First-principles data

## Pd2Ni2Zn3 (10-11) surface [R-3m, rhombohedral], 3.5 Å thick
MACE-MPA-0 (machine-learned potential) results
surface energy γ: 1.4 J/m^2

## La2Pt3NiIn2 (11-20) surface [P3m1, trigonal], 6.9 Å thick
r2SCAN+rVV10 results
remark: doubtful: it includes the strain energy of another functional's geometry
surface energy γ: 1.3 J/m^2

## CdSbO3 [R3], neutral Sb vacancy (site 1 of 2), 30-atom cell, from the pure elements
DFT (PBEsol) results
formation enthalpy: 2.2 eV

## Ba2NiZn (11-20) surface [R3m, rhombohedral], 4.3 Å thick
SevenNet-0 (machine-learned potential) results
surface energy γ: 0.3 J/m^2

## Cu2CoSiO5 [C2/m, monoclinic], substitutional iron impurity at the cobalt site (Fe_Co), 1 of 4 replaced
B3PW91 results
remark: doubtful
highest spin magnetic moment among all atomic sites: 3.659 μB

## MgSc4PdCu2 [R-3m], (11-20) surface, 11.7 Å film
r2SCAN+D3(BJ) results
remark: doubtful: it includes the strain energy of another functional's geometry
surface energy γ: 1.5 J/m^2

## Hf3TiS2Se6 [C2/m, monoclinic]
r2SCAN meta-GGA results
remark: doubtful: it includes the strain energy of another functional's geometry
heat of formation: -1.5 eV/atom

## Ba5CaMg4 (110) surface [P4/mmm, tetragonal], 12.2 Å thick
HSE06 hybrid DFT results
remark: doubtful: it includes the strain energy of another functional's geometry
surface energy γ: 0.4 J/m^2

## Zr3Co2PtAl3 [P-62m], Ru substituting for Co, 1 in 6
optB88-vdW results
density of states N(E) averaged over approximately EF ± 0.4 eV: 0.609 states/eV per atom

## corundum-type titanium(III) oxide [R-3c, rhombohedral], substitutional antimony impurity at the titanium site (Sb_Ti), 1 of 16 replaced
DFT-LDA results
density of states N(E) averaged over approximately EF ± 0.4 eV: 0.542 states/eV per atom

## MoCrPt14 [P4/mmm, tetragonal], neutral interstitial boron atom (B_i), 32-atom simulation cell, with respect to the elemental phases
DFT (PBEsol) results
formation enthalpy: 0.3 eV

## ScHfN [P3m1], (11-20) surface, 6.4 Å film
rMS-RPBEl results
remark: doubtful: it includes the strain energy of another functional's geometry
surface energy γ: 1.8 J/m^2

## La2AgSi, film with its surfaces parallel to the (010) planes, thickness: approx. 9 Å, indexing: ordered cell
AM05 results
density of states N(E) averaged over approximately EF ± 0.2 eV: 0.937 states/eV per atom

## Zr3Mn3Ge2Si [P-62m, hexagonal]
DFT-LDA results
density of states N(E) averaged over approximately EF ± 0.2 eV: 0.684 states/eV per atom
electron spin polarization in an energy window around EF: 16.51 %
highest spin magnetic moment among all atomic sites: 2.759 μB

## LiFePb2O6 [R3, rhombohedral]
DFT (PBEsol) results
calculated bandgap energy: 0.0 eV

## InGa4P5 [R3m, rhombohedral]
r2SCAN+D3(BJ)-ATM results
remark: doubtful: it includes the strain energy of another functional's geometry
heat of formation: -0.5 eV/atom

## Ba2MgF6 [I4/mmm, tetragonal]
WC results
remark: doubtful: it includes the strain energy of another functional's geometry
heat of formation: -3.9 eV/atom

## BaHfWN4 (100) surface [P2_1/m, monoclinic], 10.8 Å thick
DFT (PBEsol) results
EA: 3.4 eV

## Zr4NbN4 [I4/m, tetragonal]
r2SCAN meta-GGA results
density of states N(E) averaged over approximately EF ± 0.2 eV: 0.316 states/eV per atom

## YScO2 [R-3m], neutral O interstitial, 28-atom cell
r2SCAN meta-GGA results
maximum displacement of a host atom from its unrelaxed position: 0.213 Å

## Mg8RhAu3 [C2/m, monoclinic]
r2SCAN meta-GGA results
density ρ: 6.809 g/cm^3
average nearest-neighbor distance: 2.747 Å
cell length a: 9.485 Å
lattice constant b: 9.482 Å
c lattice constant: 5.370 Å
interaxial angle β in the conventional cell: 116.2 °

## Pt5Al [P4/mmm], (110) surface, 3.9 Å film
DFT-LDA results
density of states N(E) averaged over approximately EF ± 0.2 eV: 1.246 states/eV per atom

## MgVO3 [Cmcm], (110) surface, 4.7 Å film
N12-SX results
highest spin magnetic moment among all atomic sites: 0.815 μB

## Cs2CdNiF6 [Fm-3m, cubic]
DFT-LDA results
remark: not the ground state
calculated maximum bandgap in the neighbourhood of the Fermi energy: 0.735 eV
calculated E_LUMO − E_HOMO: 0.735 eV